atomic H adsorbed on TiN(111), with a full layer of O in the places of the next N, and H on one O in three, coverage 1.08 per nm²
functional: vdW-DF2
remark: an idealized termination; at best metastable, as a reacted form is lower in r2SCAN+rVV10
shortest bond from adsorbate H to surface O: 0.97 Å

TiSi₂ [Fddd, No. 70], C54 phase with b < a < c, strained uniaxially along the (100) normal, no lateral cell relaxation
functional: RPBE
true tensile stress (at 13.5% tensile strain): 17.2 GPa
true tensile stress (at 15% tensile strain): 13.5 GPa

oxygen vacancy (V_O) in amorphous indium gallium zinc oxide with In:Ga:Zn = 1:3:6, N = 154 atoms, sample 1, EF − E_CBM = 0, with respect to ½O₂
functional: HISS
remark: a learned potential made the glass; not checked against measurements
lowest formation energy plus long-range migration barrier (charge +2): 5.65 eV

gas-phase dissociative electron attachment e⁻ + SnHEt → SnEt + H⁻
functional: ωB97M-V//ωB97X-D3(BJ)
remark: not checked against measurements
thermochemical threshold energy at 0 K: 1.85 eV

clean a-InGaZnO₄ slab, surface Zn atom (bonded to 3 O, and to Cl of the adsorbate; 1.7 Å below the adsorbate-free surface's top heavy atom) beside reacted Si2Cl6 (split into Cl5Si2 (on O and Zn) and Cl (on Ga)), surface coverage 0.86 nm⁻²
functional: r2SCAN+rVV10
remark: one small patch, and a learned potential made the glass; other products may be lower
shortest bond length Zn-O: 1.88 Å
longest bond length Zn-O: 1.97 Å
bond length Zn-Cl (to the adsorbate): 2.48 Å

densified amorphous SiO2, one HF molecule
functional: PBE0-D3(BJ) on r2SCAN+rVV10 geometries
remark: not checked against measurements; the glass is a bond-switching model; in some cells a lower path may be missing
barrier to permeation (highest point of the easiest path through the glass, relative to the free gas, median over 5 cells): 0.69 eV
barrier to diffusion (highest point of the easiest path through the glass, relative to the lowest site, median over 5 cells): 1.01 eV

clean Cu(111), MoO2Cl2 adsorbed on a full inhibitor layer of acetylacetone (enol) (bound by Hacac → C5H7O2* + ½ H2; 2.7 per nm²), less one molecule per cell,, supercell area of 1.48 nm²
functional: rev-vdW-DF2//r2SCAN+rVV10
remark: not checked against measurements
molecular adsorption energy (negative if bound): -1.35 eV

baddeleyite-type HfO₂, Mg substituting for Hf (Mg_Hf), charge 0, C1 symmetry, atom: the defect's Mg, with 7 O as neighbours
functional: r2SCAN
on-site force constant (stiffest axis, with all other atoms held): 13.1 eV/Å²
on-site force constant (middle axis, with all other atoms held): 6.85 eV/Å²
on-site force constant (softest axis, with all other atoms held): 6.43 eV/Å²

Hf₃Sb [I-4, No. 82], r2SCAN-relaxed structure
functional: LAK + Boltzmann transport with a constant relaxation time
remark: the same calculation in r2SCAN missed its lab check on Hall coefficients for a constant mean free path; so anisotropic that a polycrystal's value can lie far from the mean
ordinary weak-field Hall coefficient at 295 K (negative if electron-like) (field along a): -16.8 ×10⁻¹⁰ m³/C
ordinary weak-field Hall coefficient at 295 K (negative if electron-like) (field along c): -5.93 ×10⁻¹⁰ m³/C
ordinary weak-field Hall coefficient at 295 K (negative if electron-like) (averaged over directions): -13.2 ×10⁻¹⁰ m³/C

La₄RuCd [F-43m, No. 216], r2SCAN-relaxed structure
functional: r2SCAN + SOC
mean Fermi velocity: 1.58 ×10⁵ m/s

the gas-phase dissociative electron attachment e⁻ + HfF2(OH)2 → HfF(OH)2 + F⁻
functional: r2SCAN-D4//ωB97X-D3(BJ)
remark: not checked against measurements
thermochemical threshold energy at 0 K: 3.61 eV

interstitial oxygen in amorphous indium gallium oxide (In:Ga = 2:1), at a site where it rests at charge 0 as a peroxide ion, with O bonded to Ga at 2.02 Å, Ga at 2.02 Å, In at 2.30 Å, and O bonded to In at 2.20 Å, In at 2.21 Å
functional: DD-PBE0
remark: a learned potential made the glass; not checked against measurements, and a related check on crystals missed; a single hole may be bound too weakly; one site in one model
transition level below conduction band (0/-1): 0.61 eV
transition level below conduction band (-1/-2): 1.51 eV
transition level above valence band (0/-1): 2.56 eV
transition level above valence band (-1/-2): 1.66 eV

reaction Ta((CH3)3CN)(CH3NCH2)(N(CH3)2)2* → Ta((CH3)3CN)(N(CH3)2)2* + CH3NCH2* on Al-terminated Al3Ta(110)
functional: rev-vdW-DF2
remark: the saddle has no imaginary mode on a rigid slab
Ta-N distance in the transition state (breaking bond): 3.87 Å
zero-point correction to the forward barrier: -0.06 eV

a-InGaZnO (In:Ga:Zn = 1:1:2), O atom (bonded to 2 In, 1 Ga and 1 Zn; 3.18 Å from the defect) at an O vacancy holding two H (charge 0; as two H on metals; the missing O was bonded to 2 In and 2 Zn; nearest metals Zn at 2.1 Å, Zn at 2.2 Å, In at 2.2 Å, In at 2.5 Å and Zn at 3.5 Å)
functional: r2SCAN
remark: not checked against measurements; a learned potential made the glass; with the core hole its sign may differ
initial-state O 1s binding-energy shift (relative to its element's mean in the defect-free film): 0.32 eV
initial-state O 1s binding-energy shift (relative to the same atom without the defect): 0.14 eV

diamond-cubic Ge [Fd-3m], Pt on Ge's site, neutral, 1e20 defects/cm³
functional: HSE06 (partly with r2SCAN force constants) + T-matrix and Boltzmann transport
remark: the same calculation in r2SCAN missed its lab check; rough, as its electronic state depends on the k-points; rough, as an atom is too loosely held to be harmonic; the force constants are rough
mean phonon-defect scattering rate (0.5 THz): 69 ns⁻¹
mean phonon-defect scattering rate (1 THz): 24 ns⁻¹
mean phonon-defect scattering rate (1.5 THz): 37 ns⁻¹
mean phonon-defect scattering rate (2 THz): 110 ns⁻¹
mean phonon-defect scattering rate (3 THz): 82 ns⁻¹
mean phonon-defect scattering rate (4 THz): 31 ns⁻¹

hydrogen-occupied oxygen vacancy (one H) in a-In-Ga-Zn-O, metal atomic ratio In:Ga:Zn = 4:1:1, total charge -1, H lying 2.39 Å from the closest O and forming bonds of 1.98, 2.01 and 2.12 Å to In
functional: r2SCAN
remark: a learned potential made the glass; this method's wavenumbers just missed their lab check
highest harmonic wavenumber of H: 1242 cm-1
Bader charge of H: -0.51 e